{"formula": "β-Si3N4", "sg": "P63/m", "case": "B on Si's site next to Hf on Si's site, charge 0, spin 1/2, about Cs symmetry, nucleus: Si with 4 N at 1.73 to 1.76 Å, 3.2 Å from the atom with the most spin, mean of 2 alike", "xc": "HSE06 hybrid DFT", "remark": "the isotropic part lacks core polarization", "²⁹Si A-tensor principal component of least magnitude [MHz]": 3.69, "intermediate-magnitude principal value of the ²⁹Si hyperfine tensor [MHz]": 5.40, "²⁹Si principal hyperfine coupling constant of largest magnitude [MHz]": 5.59}
{"formula": "diamond cubic silicon", "case": "Cu–Sn defect pair (Cuᵢ–Sn_Si), charge 0, spin 1/2, about C2v symmetry, nucleus: Si with 4 Si at 2.34 to 2.36 Å, 4.77 Å from the atom with the most spin, mean of 2 alike", "xc": "HSE06 hybrid DFT", "remark": "probably depends on the cell's size; the isotropic part lacks core polarization", "²⁹Si A-tensor principal component of least magnitude [MHz]": -51.4, "intermediate-magnitude principal value of the ²⁹Si hyperfine tensor [MHz]": -51.5, "²⁹Si principal hyperfine coupling constant of largest magnitude [MHz]": -55.9}
{"formula": "ZrSiO4", "sg": "I41/amd", "case": "F on O's site, charge 0, spin 1/2, about Cs symmetry, nucleus: Si with 4 O at 1.63 to 1.64 Å, 3.65 Å from the atom with the most spin", "xc": "HSE06 hybrid DFT", "remark": "this charge is never the stable one; the isotropic part lacks core polarization", "²⁹Si A-tensor principal component of least magnitude [MHz]": -13.2, "intermediate-magnitude principal value of the ²⁹Si hyperfine tensor [MHz]": -13.3, "²⁹Si principal hyperfine coupling constant of largest magnitude [MHz]": -14.8}
{"formula": "4H-SiC", "sg": "P63mc", "case": "Al on Si's site next to vanadium (V, which isn't a vacancy) on Si's site, 4H polytype, charge -1, spin 1/2, on the hexagonal site of Si and the quasi-cubic site of Si, about Cs symmetry, nucleus: Si with 4 C at 1.85 to 1.90 Å, 3.11 Å from the atom with the most spin, mean of 2 alike", "xc": "HSE06 hybrid DFT", "remark": "the isotropic part lacks core polarization", "²⁹Si A-tensor principal component of least magnitude [MHz]": -20.8, "intermediate-magnitude principal value of the ²⁹Si hyperfine tensor [MHz]": -21.2, "²⁹Si principal hyperfine coupling constant of largest magnitude [MHz]": -26.0}
{"formula": "α-quartz silicon dioxide", "sg": "P3₂21", "case": "Na–Ga defect pair (Naᵢ–Ga_Si), charge +1, spin 1/2, about C1 symmetry, nucleus: Si with 4 O at 1.59 to 1.70 Å, 1.7 Å from the atom with the most spin", "xc": "HSE06 hybrid DFT", "remark": "HSE06, which gave the structure, may spread the hole too far; the isotropic part lacks core polarization", "²⁹Si A-tensor principal component of least magnitude [MHz]": 28.2, "intermediate-magnitude principal value of the ²⁹Si hyperfine tensor [MHz]": 29.7, "²⁹Si principal hyperfine coupling constant of largest magnitude [MHz]": 30.6}
{"formula": "hafnon (hafnium orthosilicate)", "case": "vanadium substituting for Hf, charge -1, spin 1, about Cs symmetry, nucleus: Si with 4 O at 1.62 to 1.63 Å, 2.85 Å from the atom with the most spin", "xc": "HSE06 hybrid DFT", "remark": "the isotropic part lacks core polarization", "²⁹Si A-tensor principal component of least magnitude [MHz]": -0.15, "intermediate-magnitude principal value of the ²⁹Si hyperfine tensor [MHz]": -0.34, "²⁹Si principal hyperfine coupling constant of largest magnitude [MHz]": -2.25}
{"formula": "diamond-cubic Ge", "sg": "Fd-3m", "case": "N on Ge's site next to Si on Ge's site, at the measured lattice, charge 0, spin 1/2, about Cs symmetry, nucleus: Si with 1 N at 1.80 Å and 3 Ge at 2.42 to 2.50 Å, part of the defect, 3.8 Å from the atom with the most spin", "xc": "HSE06 hybrid DFT", "remark": "the isotropic part lacks core polarization", "²⁹Si A-tensor principal component of least magnitude [MHz]": 0.42, "intermediate-magnitude principal value of the ²⁹Si hyperfine tensor [MHz]": 2.74, "²⁹Si principal hyperfine coupling constant of largest magnitude [MHz]": 3.12}
{"formula": "zinc blende Si₀.₅Ge₀.₅", "sg": "F-43m", "case": "Co substituting for Si, an ordered alloy, charge -1, spin 1, about Cs symmetry, nucleus: Si with 4 Ge at 2.39 to 2.41 Å, 3.96 Å from the atom with the most spin", "xc": "HSE06 hybrid DFT", "remark": "the isotropic part lacks core polarization", "²⁹Si A-tensor principal component of least magnitude [MHz]": -7.47, "intermediate-magnitude principal value of the ²⁹Si hyperfine tensor [MHz]": -8.11, "²⁹Si principal hyperfine coupling constant of largest magnitude [MHz]": -10.3}
{"formula": "monoclinic zirconium dioxide", "sg": "P2₁/c", "case": "Si–Si defect pair (Si_Zr–Si_Zr), charge +1, spin 1/2, about C1 symmetry, nucleus: Si with 4 O at 1.64 to 1.66 Å, part of the defect, 2.89 Å from the atom with the most spin", "xc": "HSE06 hybrid DFT", "remark": "the isotropic part lacks core polarization", "²⁹Si A-tensor principal component of least magnitude [MHz]": 15.9, "intermediate-magnitude principal value of the ²⁹Si hyperfine tensor [MHz]": 17.3, "²⁹Si principal hyperfine coupling constant of largest magnitude [MHz]": 18.1}